crystal	space group	case	theory	result	experiment
NaCuSe	#129	-	DFT-HSE06	calculated smallest direct gap 1.274 eV	-
Nb2O5	#59	-	DFT-PBE	calculated smallest direct gap 3.005 eV	Nb2O5 (orthorhombic, Pbam): band gap 3.5 eV
Bi2TeSe	P3m1	-3% uniaxial strain along [1-100]	PET-MAD-S 1.6+D3(BJ) (machine-learned potential)	volume 32.0 Å³/atom	-
NiCoB2	Pmn21	-	DFT (LDA)	density of states within about 0.2 eV of the Fermi level 0.455 states/eV per atom	-